Simulation summary

optB88-vdW//rev-vdW-DF2 gives C5H5 adsorbed on Ni(111) (surface cell area 1.32 nm²) (remark: not checked against measurements; at best metastable in rev-vdW-DF2) a mean reaction energy per adsorbate for forming the adlayer from CH₄(g) and H₂(g), at 3.8 nm⁻² of 5.04 eV.
PBE0-D3(BJ) predicts that the gas-phase reaction Ni(acac)2 + H2 → NiH(acac) + Hacac (acac: acetylacetonato) (remark: not checked against measurements; the saddle lies below the separated products; a ground state's spin is unsure; the products need a change of spin; oxidative addition wasn't searched) has a ΔH‡ (298 K), one step, relative to separated reactants of 117.5 kJ mol⁻¹ and an activation entropy ΔS‡ at 298 K and 1 bar, elementary step, referenced to the isolated reactants of -95 J/(mol K).
transition-state theory on rev-vdW-DF2//r2SCAN+rVV10 gives the reaction O-H* + PH3 → O-PH2* + H2 on a-Al₂O₃ with an OH site density of 7.2 sites/nm² (1.11 nm² supercell, gas pressure 10 Pa) (remark: this method missed its lab check on sticking probabilities; includes a surface proton's move; one patch of a glass that a learned potential made; other bonds change too; the slab has a lower form) a log10 of the net turnover frequency in s⁻¹ at 150 °C, neglecting competing reactions of -21.6, a log10 of the net turnover frequency in s⁻¹ at 250 °C, neglecting competing reactions of -17.4, a log10 of the net turnover frequency in s⁻¹ at 350 °C, neglecting competing reactions of -14.5 and a log10 of the net turnover frequency in s⁻¹ at 450 °C, neglecting competing reactions of -12.4.
hybrid DFT (HSE06) predicts that Al+Nb co-substituted HfO₂ with the tetragonal P42/nmc structure (cation-site fractions: 6.25% Al, 6.25% Nb) (fully relaxed, single Hf₂₈Al₂Nb₂O₆₄ SQS) (remark: not checked against measurements; the tetragonal cell is distorted, and is tetragonal only on average) has a calculated E_gap (counting any defect levels) of 4.88 eV.
HSE06 ΔSCF on r2SCAN geometries predicts that amorphous InGaZnO4 of low density (5.24 g/cm³) (defect-free, quenched sample 4) (remark: such values missed their lab check; a learned potential made the glass) has a change in the average core-level separation Eb(O 1s) − Eb(In 3d) compared with the In₂O₃ crystal of 0.13 eV, a shift in mean XPS binding energy difference (O 1s − Ga 2p), referenced to crystalline β-phase Ga₂O₃ of -0.21 eV and a change in the average core-level separation Eb(O 1s) − Eb(Zn 2p) compared with the ZnO crystal of -0.26 eV.
r2SCAN+rVV10//rev-vdW-DF2 gives the reaction Ti(N(CH3)2)2Cl2* + H* → Ti(N(CH3)2)Cl2* + HN(CH3)2* on N/Ti-terminated TiN(100) (remark: this method puts whole depositions too far uphill) a reaction energy at infinite separation of the adsorbed species of 0.75 eV.
RPBE//rev-vdW-DF2 predicts that Ir(cyclo-CCHCHCHCH)(C₂H₄)₂* → Ir(C₂H₄)₂* + cyclo-CCHCHCHCH* on Ir(111) (remark: this method puts whole depositions too far uphill) has a reaction energy at infinite separation of the adsorbed species of 0.51 eV.
a mean-field microkinetic model on r2SCAN+rVV10//rev-vdW-DF2 (worse than guessing on published processes) gives the thermal ALD cycle RuCl₄ / purge / (CH₃)₃CNH₂ / purge for Ru on Ru(0001) (doses: 10 Pa for 2 s then 100 Pa for 10 s, with 5 s purges) (remark: this model missed its lab check; the precursor may be bound too weakly, as this method favours another spin; no growth of Ru; that may be false, as this functional puts deposition too far uphill) a net Ru GPC at 100 °C of 0.00 atoms/nm² and a net Ru GPC at 200 °C of 0.00 atoms/nm².
r2SCAN + defect scattering theory gives a copper dopant on an aluminum site (CuAl) in tetragonal Al₃Nb in I4/mmm, #139 (Al on 2b sites, Al3Ti prototype (D0_22)) (remark: not checked against measurements; only the initial slope, as a whole at.% may add far less; may not be converged with the cell's size) a direction-averaged residual resistivity per atomic percent in the dilute limit of 95.9 μΩ cm per at.%, a residual resistivity increase per at.% of defects along [100], dilute limit of 87.5 μΩ cm per at.% and a Δρ0,c per at.% in the dilute limit of 113 μΩ cm per at.%.
DFT-PBEsol predicts that the Ca atom adsorbed on Ca-terminated C15-Al₂Ca(311) (lowest-energy termination, no surface reconstruction) (remark: not checked against measurements; this ideal face wouldn't be stable in equilibrium) has an effective formation energy (stoichiometric bulk reference, 300 °C) of 0.11 eV.
a collision-limit estimate on r2SCAN-D4//PBE0-D3(BJ) gives the gas-phase reaction Cu(OMe) → Cu + OMe (remark: not checked against measurements) an upper limit of log10 k∞ (k∞ in s⁻¹) at 200 °C of -10.9, an upper limit of log10 k∞ (k∞ in s⁻¹) at 300 °C of -6.2 and an upper limit of log10 k∞ (k∞ in s⁻¹) at 400 °C of -2.9.
RPBE//rev-vdW-DF2 predicts that the reaction Mo(N(CH3)2)4* + H* → Mo(N(CH3)2)3* + HN(CH3)2* on Mo(110) precovered with 4.6 H per nm² (surface cell area 1.75 nm²) (remark: the clean surface's cell may differ in width) has a change in transition-state energy from the clean surface, with both energies relative to the gas of 0.06 eV.
DFT (r2SCAN) gives tetragonal Pd₅ZnP in P4/mmm, #123 (remark: not checked against measurements) a (ħω_p,a)² of 19.8 eV² and a squared Drude plasma frequency (ħω_p)² along c of 25.7 eV².
harmonic transition-state theory on optB88-vdW//rev-vdW-DF2 predicts that the dissociation of Ir(CH₃NC(CH₃)NCH₂)(CO)₂* into Ir(CO)₂* and CH₃NC(CH₃)NCH₂* on Al/Ir-terminated IrAl(110) (remark: the same calculation in rev-vdW-DF2 missed its lab check on barriers) has a log₁₀ of the forward rate constant kf (s⁻¹) at 200 °C of 7.7, a log₁₀ of the forward rate constant kf (s⁻¹) at 300 °C of 8.5, a log₁₀ of the forward rate constant kf (s⁻¹) at 400 °C of 9.1 and a lg(k_rev/s⁻¹) at 300 °C, site-normalised, unit coverages of 1.0.
DFT (r2SCAN) predicts that Al-terminated θ-CuAl2(001) with one adsorbed F atom per cell (144 Å² surface cell) has a mean Al-F bond length at the interface with the substrate, added-atom bonds only of 1.85 angstrom.
DD-r2SCAN predicts that the complex formed by a hydrogen interstitial defect and a vacancy on the gallium sublattice (Hᵢ–V_Ga) in CuAu-I ordered In₀.₅Ga₀.₅As in P-4m2, #115 (alloy with ordered site occupancies, energetically preferred defect structure taken separately for each charge) (remark: not checked against measurements) has a relaxation volume for q = -1, EF at the VBM of -4.2 Å3, a relaxation volume in charge state -1 with the Fermi level at the conduction band minimum of -20.1 Å3, a biaxial strain coefficient of the formation energy ((001) plane, tensile strain positive) in charge state -1, Fermi energy at the valence-band maximum of 4 meV/%, a minimum strain derivative of the defect formation energy over orientations, uniaxial tension along [100] of the tetragonal cell, charge state -1, Fermi level at the VBM of -6 meV/% and a max ∂E_form/∂ε for uniaxial stress along tetragonal [100], tension positive, maximum taken over orientations, charge state q = -1, εF = VBM of 10 meV/%.
TASK on r2SCAN+rVV10 geometries gives hexagonal 2H-WS₂ (P63/mmc) with S sites 1.56% occupied by Cl (5.7×10²⁰ dopants/cm³) (neutral dopants periodically arranged in the layered bulk, cell fixed to the undoped r2SCAN+rVV10 one, spin-orbit interaction omitted) (remark: not checked against measurements; its carriers are neither clearly free nor bound; the conduction band edge is ill-defined) a shift on doping of the fourth-lowest level into which the conduction band edge splits (majority spin) of 0.130 eV and a spectral weight of the fourth-lowest level into which the conduction band edge splits (majority spin) of 10 %.
r2SCAN-D4/SMD//B3LYP-D4 with 12 explicit outer waters gives the aqueous equilibrium [Fe(C2O4)(H2O)4]⁺ ⇌ [Fe(C2O4)(OH)(H2O)3] + H⁺ (ligand, in any protonation state: oxalate) (remark: the same calculation in ωB97M-V/SMD missed its lab check; the method's mean absolute error on like measurements is 2.6 log units) a pK_a at 25 °C of -0.8.
scalar-relativistic LDA gives the Mo–Pt pair (neutral atoms, isolated) (lowest state found, referenced to the free atoms) (remark: not checked against measurements) a pair interaction energy at an interatomic distance of 0.35 Å of 10895.7 eV, a pair interaction energy at an interatomic distance of 0.4 Å of 7478.8 eV, a pair interaction energy at an interatomic distance of 0.45 Å of 5207.4 eV, a pair interaction energy at an interatomic distance of 0.5 Å of 3689.5 eV, a pair interaction energy at an interatomic distance of 0.6 Å of 1995.7 eV and a pair interaction energy at an interatomic distance of 0.7 Å of 1151.5 eV.
TASK on r2SCAN+rVV10 geometries gives a shorted metal-ferroelectric-metal structure of Pca2_1 ZrO₂(001) with Ti(0001) as top and bottom electrodes (8-cation-layer monodomain film, sharp interfaces, hcp Ti electrodes strained to the film lattice, P referenced to cubic fluorite) (remark: not checked against measurements; the film became distorted at an interface) an out-of-plane electric field in the film (negative when opposite to the polarization) of -0.8 MV/cm.
r2SCAN-D4//ωB97X-D3(BJ) gives the gas-phase dissociative electron attachment e⁻ + GaMe2I → GaMe2 + I⁻ (remark: not checked against measurements) a thermodynamic threshold energy at 0 K of 0.41 eV.
HSE06 on r2SCAN+rVV10 geometries gives the non-polar Pbcn phase of HfO₂ (polar-phase (111) in-plane lattice, ε∥ = +3%, this phase in its lowest-energy epitaxial orientation) (remark: not checked against measurements) an energy relative to the polar orthorhombic Pca2_1 film of -22.5 meV per formula unit.
r2SCAN on HSE06 geometries predicts that a nitrogen interstitial (Nᵢ) in wurtzite GaN in P6₃mc, #186 (charge +2, spin 1/2, about C1 symmetry, nucleus: N with 4 Ga at 1.88 to 1.96 Å, 3.69 Å from the atom with the most spin) (remark: in a test radical the isotropic part was over 25% off the all-electron value) has an a_iso(¹⁴N) of 6.55 MHz and a ¹⁴N anisotropic hyperfine constant b (A∥ = a + 2b) of 1.56 MHz.
RPBE on r2SCAN geometries gives glide by [100] on the (010) slip plane of tetragonal NbAs in I4₁md, #109 (slip between atomic layers separated by 1.73 Å) (remark: not checked against measurements) an unstable SFE with out-of-plane relaxation only of 2091 mJ/m².
harmonic transition-state theory on RPBE//rev-vdW-DF2 predicts that the reaction Mo((CH3)3CN)N* → Mo((CH3)3CN)* + N* on Mo/N-terminated β-Mo2N(001) (remark: the program warned about an electronic state) has a log₁₀ of the forward rate constant kf (s⁻¹) at 200 °C of 0.8, a log₁₀ of the forward rate constant kf (s⁻¹) at 300 °C of 3.0, a log₁₀ of the forward rate constant kf (s⁻¹) at 400 °C of 4.5 and a lg(k_rev/s⁻¹) at 300 °C, site-normalised, unit coverages of 6.7.
HSE06 on r2SCAN geometries predicts that slip by 1/3[-12-10] on (10-10) in InAs in P63mc (between atomic planes 1.24 Å apart, between its closer planes) (remark: not checked against measurements; the cell has little or no gap) has an unstable SFE with out-of-plane relaxation only of 1510 mJ/m².
scalar-relativistic CCSD(T) gives the Mn–Kr pair (neutral atoms, isolated) (collision treated classically, repulsive wall only, lowest state found, as a function of relative translational energy) (remark: not checked against measurements; less sure, as one determinant describes the pair poorly) a σMT(E = 100 eV) of 3.99 Å², a σMT(E = 300 eV) of 2.42 Å², a σMT(E = 1000 eV) of 1.29 Å² and a σMT(E = 3000 eV) of 0.638 Å².
B2GP-PLYP-D3(BJ)//ωB97X-D3(BJ) gives the ionizing electron–RuF(CO) collision in the gas phase that yields the RuF cation, a neutral CO fragment and 2 free electrons (remark: not checked against measurements) a thermodynamic threshold energy at 0 K of 10.32 eV.
r2SCAN+rVV10 gives wurtzite-type AlN with gallium substituted on 66.7% of the cation sites (zero external stress, random alloy modelled by one Ga₃₂Al₁₆N₄₈ SQS, no domain walls) (remark: not checked against measurements) a C11 of 378 GPa, a C12 of 138 GPa, a C13 of 100 GPa, a C33 of 405 GPa and a C44 of 103 GPa.
DFT (r2SCAN) predicts that an O atom (bonded to 3 Zn; 2.97 Å from the defect) at an O vacancy holding one H (charge -1; as H on metal; the missing O was bonded to 2 Ga and 2 Zn; nearest metals Ga at 1.3 Å, Zn at 1.8 Å, Zn at 2.0 Å, Zn at 3.1 Å and Ga at 3.6 Å) in non-crystalline In–Ga–Zn oxide with [In]:[Ga]:[Zn] = 1:3:6 (remark: not checked against measurements; a learned potential made the glass; metals trap two of the electrons, and in HSE06 such forms are almost never as stable as charge +1; includes a lasting rearrangement of the glass; without the cell's charged background, about 0.2 eV higher per unit of positive charge; with the core hole its sign may differ) has an initial-state O 1s core-level binding energy shift relative to the O average in the defect-free film of -0.76 eV and an O 1s binding energy shift in the initial-state approximation, relative to the same atom without the defect of -0.07 eV.
PBE0-D3(BJ)//ωB97X-D3(BJ) gives gaseous RhH(PF3)3 (name: hydridotris(trifluorophosphine)rhodium) (remark: not checked against measurements) a first vertical ionization energy of 8.79 eV, an adiabatic ionization energy of 8.30 eV, an electron affinity (vertical) of 1.08 eV, an AEA of 1.98 eV and an anion vertical detachment energy of 3.08 eV.
r2SCAN+rVV10 predicts that one NH3 molecule in carbon-bridged OSG (SiCOH) with bridging CH₂:O = 1:3 (model Si₃₂C₁₆O₄₈H₃₂) (at the bottleneck of one cell, ring of 8 Si, 3 C and 5 O atoms, centered 2.3 Å from the nearest atom of the unperturbed glass, shortest contact H–H 1.88 Å) (remark: not checked against measurements; the glass is a bond-switching model) has an overall permeation barrier along the optimal minimum-energy path (MEP) through the glass, referenced to the isolated gas species of 0.12 eV, a diffusion barrier (highest point on the lowest-barrier path through the glass, relative to the lowest-energy site) of 0.61 eV and a ΔZPE (permeation barrier) of 0.08 eV.